Computed values

Calculations on CuPd₂Pt₃ [P-3m1, #164] with DFT-PBEsol yield an E_form of -0.07 eV per atom.
Calculations on GaIr₂Nb₂Sb [I-42d, #122] with r2SCAN+rVV10 yield an E_form of -0.66 eV per atom.
With MACE-MPA-0 (machine-learned potential), we obtain for IrB₂ (iridium diboride) [Pmmn, #59] (remark: doubtful: it relaxed to a cell whose proportions differ from the given one's by over 8%) an E_form of -0.14 eV per atom.
Calculations on K₂UF₆ (potassium hexafluorouranate(IV)) [P-62m, #189] with DFT-PBEsol yield an E_form of -3.26 eV per atom.
With DFT-HSE06, we obtain for TaYN₂O [Pmc2₁, #26] an E_form of -2.08 eV per atom.
With DFT-PBEsol, we obtain for Ga₇P₂As₃Sb₂ [R3m, #160] an E_form of -0.24 eV per atom.
With MS0, we obtain for Ir₂LaGeP [P4/nmm, #129] (remark: doubtful: it includes the strain energy of another functional's geometry) an E_form of -0.87 eV per atom.
Calculations on Pd3Au2Al [Cmmm] with DFT-r2SCAN yield an E_form of -0.47 eV per atom.
In the lab, Ti6O11 (P-1) shows a formation enthalpy of -5248.1 kJ/mol (298 K). Calculations on Magnéli phase Ti6O11 [P-1] with OFR2 (remark: doubtful: it includes the strain energy of another functional's geometry) yield an E_form of -3.16 eV per atom.
With r2SCAN+rVV10, we obtain for a freestanding sheet of 1T-tantalum carbosulfide [P-3m1, #164] (1 ML) an E_form of -1.09 eV per atom.
With PET-OMat-S (machine-learned potential), we obtain for Ca2AlSi [Amm2] an E_form of -0.41 eV per atom.
Calculations on Sc₂GeN [P6₃/mmc, #194] with PET-OMat-S (machine-learned potential) yield an E_form of -1.33 eV per atom.
With PET-OMAD-S (machine-learned potential), we obtain for Sc₈P₄SeS₃ [Fmm2, #42] an E_form of -1.81 eV per atom.
With DFT-r2SCAN, we obtain for Ba2Y2Bi2S [I4/mmm] an E_form of -1.40 eV per atom.
With r2SCAN+SOC, we obtain for Zn₅SeTe₄ [I-4m2, #119] (remark: doubtful: it includes the strain energy of another functional's geometry) an E_form of -0.60 eV per atom.
Calculations on Au₂In₃Sb₂P₃ [Cm, #8] with DFT-PBEsol yield an E_form of 0.03 eV per atom.